Computed values

* clean (110) surface of molybdenum, adsorbed product of the step WF4* → WF3* + F* (earlier: WF6 dissociates at its bond to F, then the fragment gives F to the face), adsorbed at an areal density of 0.89/nm²: r2SCAN on r2SCAN+rVV10 geometries (remark: the product may have lower forms) work function with the adsorbate 5.48 eV
* the reaction CH3CH2I* → CH2CH2I* + H* on W(110): harmonic transition-state theory on r2SCAN+rVV10//rev-vdW-DF2 (remark: the same calculation in rev-vdW-DF2 missed its lab check on barriers; further bonds break past the saddle) log10 of the forward rate constant in s⁻¹ (200 °C) 12.5, log10 of the forward rate constant in s⁻¹ (300 °C) 12.4, log10 of the forward rate constant in s⁻¹ (400 °C) 12.4, log10 of the backward rate constant in s⁻¹ (300 °C, per site at unit coverages) 5.4, log10 of the reaction probability per collision from the gas (300 °C) 0.0
* the aqueous cleavage of the Si-Ge bond of SiH2(OH)-GeH3 (a cluster model of SiGe) by F⁻, 3 further explicit waters, etchant at 1 mol/L, associative path: ωB97M-V/SMD//B3LYP-D4 (remark: this method missed its lab check; no saddle was found, so a constrained structure stands in for it) Gibbs energy of the first transition state relative to the separated reactants (Si-F forms, 25 °C) 46.7 kJ/mol
* methylated amorphous SiO2 (a model of SiOCH), with 2.8 Si-CH3 and 1.4 OH per nm², carrying the product of O-H* + Mo(NtBu)2(NMe2)2 → O-Mo(NtBu)2(NMe2)* + HNMe2, reaction Mo(NtBu)2(NMe2)* + H2 → MoH(NtBu)2* + HNMe2, 10 Pa gas pressure, 1.45 nm² cell: transition-state theory on rev-vdW-DF2//r2SCAN+rVV10 (remark: not checked against measurements; one patch of a glass that a learned potential made; the reference surface relaxed to a lower form; the slab may have a lower form) Arrhenius activation energy of the reaction from the adsorbed state (250 °C) 1.33 eV, log10 of the rate constant of the reaction from the adsorbed state in s⁻¹ (250 °C) -2.2, log10 of the reverse rate constant in s⁻¹ (250 °C) 0.5, Arrhenius activation energy of desorption of the gaseous product (250 °C) 0.88 eV, log10 of the rate constant of desorption of the gaseous product in s⁻¹ (250 °C) 9.0, log10 of the reaction probability per collision (250 °C) -15.5
* wurtzite GaN with Ca on 16.7% of the cation sites and Si on 16.7% of the cation sites, (0001) film at -2% biaxial strain, one quasi-random Ga32Ca8Si8N48 cell: DFT (r2SCAN) (remark: the same calculation in r2SCAN+rVV10 missed its lab check) optical permittivity perpendicular to c 5.22, optical permittivity along c 5.45
* ZnInGaO4 (R3m), Pb on In's site: DFT (r2SCAN) unpaired electrons (charge +1) 0.0, unpaired electrons (charge 0) 1, unpaired electrons (charge -1) 0.0
* AlCu (No. 12), 0.2 at.% excess Al, monoclinic angle β = 125°: PBEsol + transition-state theory with r2SCAN vibrations (remark: the same calculation in r2SCAN missed its lab check on diffusion in compounds; leaves out a mechanism that could be faster; a lower path may exist) Arrhenius activation energy at 300 °C of the net-transport (not tracer) diffusivity of Cu (along a) 1.40 eV, log10 of the net-transport (not tracer) diffusivity of Cu in cm²/s at 100 °C (along a) -21.5, log10 of the net-transport (not tracer) diffusivity of Cu in cm²/s at 300 °C (along a) -14.8, log10 of the net-transport (not tracer) diffusivity of Cu in cm²/s at 400 °C (along a) -13.0
* Ni<sub>2</sub>Ge (No. 194), structure optimized with r2SCAN: LAK (remark: the lattice has imaginary phonons at 295 K in one or more functionals) mean Fermi velocity 5.01 ×10⁵ m/s
* isolated neutral Sc–Os atom pair, lowest state found, referenced to the free atoms: scalar-relativistic Hartree-Fock (remark: not checked against measurements; lacks spin-orbit coupling, which matters here) interaction energy (1.6 Å apart) 7.703 eV, interaction energy (1.8 Å apart) 3.424 eV, interaction energy (2 Å apart) 1.745 eV
* otherwise H-covered 4H-SiC(000-1), reaction SiH2(g) → SiH2* (addition to dangling bonds; one Si atom bonds to the bare site) at a bare C atom, a neighbouring C bears H, 0.98 nm² cell: ωB97M-V//r2SCAN+rVV10 with a CCSD(T) cluster correction (remark: not checked against measurements; a structure isn't fully relaxed) reaction energy (from the separated reactants to the product) -3.39 eV
* Rh(211) with adsorbed CH<sub>3</sub>CH<sub>2</sub>CH<sub>2</sub>CH<sub>2</sub>: r2SCAN+rVV10//rev-vdW-DF2 (remark: the same calculation in rev-vdW-DF2 missed its lab check; the slab's lower magnetic state isn't used) formation energy (against CH4(g) and H2(g)) 1.72 eV
* removal of a neutral O<sub>2</sub>CH fragment from ZrCl<sub>3</sub>(O<sub>2</sub>CH)⁺ in vacuum to leave ZrCl<sub>3</sub>⁺: ωB97M-V//ωB97X-D3(BJ) (remark: not checked against measurements) dissociation energy at 0 K 2.60 eV
* gaseous SiH2(OH), name: dihydrido(hydroxo)silicon: CCSD(T)//ωB97X-D3(BJ) (remark: not checked against measurements) vertical ionization energy 8.30 eV, adiabatic ionization energy 7.28 eV, vertical electron affinity 0.54 eV, adiabatic electron affinity 1.17 eV, anion vertical detachment energy 1.88 eV
* gas-phase reaction Ru(CH2CHCH2)2(cod) → Ru(cod) + CH2CHCH2CH2CHCH2, cod: 1,5-cyclooctadiene: r2SCAN-D4//PBE0-D3(BJ) (remark: the same calculation in ωB97M-V missed its lab check on main-group barriers; the saddle lies below the separated products) activation enthalpy at 298 K (one step) 242.7 kJ/mol
* Sn single atom + V_S(top) + V_S(bottom), same column, in free-standing 1H-NbS<sub>2</sub> monolayer: RPBE on rev-vdW-DF2 geometries (remark: not checked against measurements) barrier to pass through the sheet from where it lands 2.11 eV
* bare ruthenium(0001), reaction CoCp(CO)2 → Co(C5H5)(CO)* + CO* (CoCp(CO)2 = dicarbonyl(cyclopentadienyl)cobalt), 10 Pa gas pressure, 1.01 nm² cell: transition-state theory on optB88-vdW//r2SCAN+rVV10 (remark: r2SCAN+rVV10 missed its lab check on sticking probabilities; an upper limit; no saddle was found) log10 of the net rate per site in s⁻¹, ignoring competing reactions (150 °C) 4.3, log10 of the net rate per site in s⁻¹, ignoring competing reactions (250 °C) 4.2, log10 of the net rate per site in s⁻¹, ignoring competing reactions (350 °C) 4.2, log10 of the net rate per site in s⁻¹, ignoring competing reactions (450 °C) 4.2
* V on S (substitutional) in a freestanding 2H-MoS<sub>2</sub> monolayer: r2SCAN+rVV10 most stable charge with Fermi level in mid gap 0.00 e
* a-In-Zn-O (cation ratio In:Zn = 1:3), In atom (bonded to 6 O at 2.13 to 2.38 Å), defect-free, melt-quenched sample 2: DFT (r2SCAN) (remark: such values missed their lab check, which had only other elements; a learned potential made the glass) quadrupole coupling C_Q of ¹¹⁵In 121 MHz, field-gradient asymmetry η 0.51
* aqueous conversion of [Zn(C5H7O2)(OH)(H2O)3] (octahedral, singlet, ligand bound by 2 carbonyl O) to [Zn(C5H7O2)(OH)(H2O)] (tetrahedral, singlet, ligand bound by 2 carbonyl O), balanced by liquid water; ligand, in any protonation state: acetylacetonate: ωB97M-V/SMD//B3LYP-D4 with 12 explicit outer waters and a learned potential's vibrations (remark: not checked against measurements; unsure by about 10 kJ/mol) standard Gibbs energy change at 25 °C 20.0 kJ/mol
* AlNi (No. 221), tensile axis ∥ [100], all other σ<sub>ij</sub> = 0: DFT (r2SCAN) distance between the Ni-Ni neighbours that the load stretches most (at 0% tensile strain) 2.860 Å, distance between the Ni-Ni neighbours that the load stretches most (at 1% tensile strain) 2.889 Å, distance between the Ni-Ni neighbours that the load stretches most (at 2.5% tensile strain) 2.932 Å, distance between the Ni-Ni neighbours that the load stretches most (at 5% tensile strain) 3.003 Å, distance between the Ni-Ni neighbours that the load stretches most (at 7.5% tensile strain) 3.075 Å, distance between the Ni-Ni neighbours that the load stretches most (at 10% tensile strain) 3.146 Å
* gaseous AlH2(nPr), name: dihydrido(propyl)aluminium: ωB97X-D3(BJ) zero-point energy 2.903 eV
* wurtzite GaN containing 33.3 at.% antimony relative to total cations, fully relaxed, single Ga<sub>32</sub>Sb<sub>16</sub>N<sub>48</sub> SQS, single domain: DFT (r2SCAN) (remark: not checked against measurements; functionals disagree widely) piezoelectric constant e33 -0.96 C/m²
* hydroxylated β-Ga<sub>2</sub>O<sub>3</sub>(010) slab carrying 5.8 bridging and 5.8 terminal OH groups per square nanometer, band of the Ga-O stretch of OH bonded to Ga (mixed with the antisymmetric Ga-O stretch of OH bonded to two Ga; the 2nd highest in wavenumber of 3 such; 2 modes per cell), 1.4 nm² supercell: r2SCAN+rVV10 (remark: such values missed their lab check in r2SCAN+rVV10; noisy force constants; less sure, as it couples to atoms that were held) harmonic wavenumber (intensity-weighted mean) 548 cm-1, harmonic wavenumber with D in place of H 526 cm-1
* wurtzite Zn<sub>0.67</sub>Mg<sub>0.33</sub>O containing 4.17 at.% calcium relative to total cations, σ = 0, single SQS configuration, Zn<sub>30</sub>Mg<sub>16</sub>Ca<sub>2</sub>O<sub>48</sub>: DFT-PBEsol (remark: not checked against measurements) lattice constant a 3.268 Å, lattice constant c 5.182 Å
* wurtzite ZnO containing 25 at.% beryllium relative to total cations, (0001) thin film under -2% biaxial strain, one quasirandom Zn<sub>36</sub>Be<sub>12</sub>O<sub>48</sub> supercell: r2SCAN+rVV10 effective coordination number of Zn 4.0, mean bond length of Zn 1.945 Å, effective coordination number of Be 3.9, mean bond length of Be 1.670 Å, effective coordination number of O 3.4, mean bond length of O 1.828 Å
* MoHCp2 adsorbed on Si-terminated Mo3Si(110): optB88-vdW//rev-vdW-DF2 (remark: the same calculation in rev-vdW-DF2 missed its lab check) formation energy (against Mo(s), CH4(g) and H2(g)) 10.32 eV
* hcp Ti, Ti-vacancy-assisted migration of Ti-site Re, path: the lowest for long-range travel within one plane: RPBE (remark: a rival form or path lies close; the same calculation in PBEsol missed its lab check) lowest principal value of the saddle's elastic dipole less the ground state's orientation average (positive if it expands the crystal) -4.3 eV, middle principal value of the saddle's elastic dipole less the ground state's orientation average (positive if it expands the crystal) -0.9 eV, highest principal value of the saddle's elastic dipole less the ground state's orientation average (positive if it expands the crystal) 3.9 eV
* gas-phase reaction POF3 → PF3 + O: PBE0-D3(BJ) (remark: not checked against measurements) reaction enthalpy at 298 K 535.1 kJ/mol, reaction entropy at 298 K and 1 bar 148 J/(mol K)
* Bi-doped SiGe (F-43m, 7.3×10²⁰ cm⁻³, 3.12% of Si sites substituted), ordered alloy, neutral dopants in a periodic supercell, undoped r2SCAN lattice parameters, without SOC: TASK on r2SCAN geometries (remark: not checked against measurements; the band is ill-defined at some k-points; the mass is rough, as the band is strongly mixed) band velocity relative to the undoped band's (corrected for the array's band folding, at the Fermi surface) 0.92
* the gas-phase reaction V(O)H3 → V(O)H2 + H: a collision-limit estimate on CCSD(T)//PBE0-D3(BJ) (remark: not checked against measurements; a large T1 diagnostic) log10 of an upper bound on the high-pressure rate constant in s⁻¹ (200 °C) -7.1, log10 of an upper bound on the high-pressure rate constant in s⁻¹ (300 °C) -2.8, log10 of an upper bound on the high-pressure rate constant in s⁻¹ (400 °C) 0.1
* a-In-Ga-O (cation ratio In:Ga = 1:5), Ga atom (bonded to 5 O at 1.87 to 1.99 Å), defect-free, melt-quenched sample 2: DFT (r2SCAN) (remark: such values missed their lab check; a learned potential made the glass) quadrupole coupling C_Q of ⁷¹Ga 16.6 MHz, field-gradient asymmetry η 0.63
* gaseous ScCl3(AsH3)⁻, doublet, anion of: (arsine)trichloroscandium: ωB97X-D3(BJ) shortest Sc-Cl distance (center to ligand) 2.406 Å, longest Sc-Cl distance (center to ligand) 2.438 Å, Sc-As distance 2.781 Å, smallest As-Sc-Cl angle 80 degrees, largest As-Sc-Cl angle 140 degrees, smallest Cl-Sc-Cl angle 113 degrees